Computed values

compound	case	functional	remark	solution energy (taking up monoclinic HfO2 and giving off monoclinic ZrO2) [eV per Hf]
freestanding (-111)-oriented monoclinic ZrO2 (P21/c) thin film with a thickness of 6 cation layers	bare, 1 Hf_Zr per 44 Å² cell, dopants in the second cation layer	one-shot HSE06 on r²SCAN+rVV10 orbitals and geometries	not checked against measurements	0.010